Ga in place of one Al atom in the top plane of the Al-terminated NiAl(100) surface by rev-vdW-DF2 => height of Ga relative to the top atomic plane of the clean surface 0.13 Å, off-center displacement of Ga 0.13 Å, distance between Ga and the closest Ni atom 2.54 Å, distance between Ga and the closest Al atom 2.86 Å, q$_{Bader}$(Ga) -0.11 e, greatest distance moved by a host atom 0.03 Å
clean Ge(111)-(2×2) adatom reconstruction, reaction SnH4(g) → SnH3* + H* (dissociative adsorption; SnH3 goes to the Ge rest atom and H to the Ge adatom) at an adatom and the nearest rest atom (bare Ge and bare Ge), cell cross-section 1.66 nm² parallel to the surface by RPBE//r2SCAN+rVV10 (remark: r2SCAN+rVV10 missed its lab check on barriers; a barrierless path may exist; a lower path may exist) => energy barrier measured from the adsorbed state 0.59 eV, energy of the transition state above the separated reactants 0.75 eV, E$_a$,rev 1.31 eV, overall energy barrier (largest rise from any state to a later one) 0.75 eV
alpha-quartz silica, Zr–C complex (Zr$_\text{Si}$–C$_\text{Si}$), charge +1, spin 1/2, about C1 symmetry, nucleus: O with 2 Si at 1.60 to 1.63 Å, 2.52 Å from the atom with the most spin by r2SCAN on HSE06 geometries => ¹⁷O NQCC -4.57 MHz, local spin population from Voronoi analysis 0.081 electrons
bare Nb(110) substrate, ordered monolayer of the carboxylic acid C13H26O2 (R-COOH → RCOO* + ½ H2, R = dodecyl), Γ = 3.72 molecules nm⁻², 2/cell by rev-vdW-DF2 (remark: a carboxylate has bent over, and binds through its carbon too) => number of tail bonds in the gauche conformation 0 per cell, average number of molecule–surface bonds 8 per molecule, bond length ⟨r(O_mol–Nb_surf)⟩ 2.22 Å, bond length ⟨r(C_mol–Nb_surf)⟩ 2.50 Å
HfO$_2$/nitrided SiO$_2$/Si(001), Hf atom (bonded to 7 O at 2.02 to 2.55 Å; 1.9 Å into the amorphous HfO2 from the SiO2/HfO2 interface nearest the channel's upper face) in a stack by r2SCAN ΔSCF on HSE06 geometries (remark: atoms' shifts narrowly missed their lab check; one small model of the interface; a final state kept from drawing electrons into an empty level; the frozen core made Hf's shifts 21% too large in test molecules) => Hf 4f chemical shift from the average binding energy in the bulk-like region of the amorphous HfO$_2$ 0.38 eV
isolated Ru_ad on Pt(111) with a 1/4 ML S adlayer by RPBE (remark: not checked against measurements; the added element's arrangement is assumed) => lowest hopping diffusion barrier 0.451 eV
bare tetragonal SrTiO3(001), SrO-ended, ordered monolayer of the alcohol C10H5F17O (R-OH → RO* + H*, R = 1H,1H,2H,2H-perfluorodecyl, H* on a surface anion), 3.3 molecules per nm², 1 per cell by rev-vdW-DF2 (remark: not checked against measurements) => grafting energy per molecule from the vapour onto the ungrafted surface (favourable when negative) -1.93 eV, areal reaction energy ΔE/A (uncoated surface and gas as reference, ΔE < 0 favorable) -6.4 eV/nm²
alpha-quartz germanium dioxide, S atom occupying an O lattice site, net magnetization 0 μB (q = +2), 1 μB (q = +1), metastable geometry for q = +1 by r²SCAN (remark: it has rearranged away from the named sites; the same atoms are lower as another defect; such values missed their lab check) => emission FWHM at 0 K for hole capture in charge state +1 0.45 eV
an α-In2Se3-type monolayer of Al2SSe2 (S-Al-Se-Al-Se from the bottom), relaxed from a polar start, fourfold metal below and sixfold above by GGA-PBEsol (remark: not checked against measurements; another form is lower than the polar one) => energy of the valence band top measured from the vacuum level above -6.281 eV, conduction band edge with respect to the vacuum level above the slab -5.155 eV
gaseous AsH2(NiPr2), name: (diisopropylamino)arsine by G0W0@ωB97X-D3(BJ)//ωB97X-D3(BJ) => binding energy of occupied level 1 counted down from the HOMO, degenerate levels counted once 8.2 eV, binding energy of occupied level 2 counted down from the HOMO, degenerate levels counted once 9.5 eV, binding energy of occupied level 3 counted down from the HOMO, degenerate levels counted once 11.6 eV, binding energy of occupied level 4 counted down from the HOMO, degenerate levels counted once 12.0 eV, binding energy of occupied level 5 counted down from the HOMO, degenerate levels counted once 12.4 eV, binding energy of occupied level 6 counted down from the HOMO, degenerate levels counted once 12.8 eV
(Li, Ta)-codoped w-GaN with Li on 4.17% and Ta on 4.17% of cation sites, relaxed lattice parameters and positions (zero stress), one Ga$_{44}$Li$_2$Ta$_2$N$_{48}$ SQS, no configurational averaging by r²SCAN (remark: not checked against measurements) => cell parameter a 3.200 Å, lattice constant c 5.190 Å
AlMe2(OiPr) adsorbed on bare β-Ga2O3(010), molecular adsorption, coverage 0.73 nm⁻² by HSE06-D3//r2SCAN+rVV10 (remark: not checked against measurements; counts from the monomer, though the vapour can be largely dimers; the surface is metastable, as it has a lower form; at best metastable, as a reacted form is lower in r2SCAN+rVV10) => adsorption energy E$_{ads}$ (negative = exothermic) -4.34 eV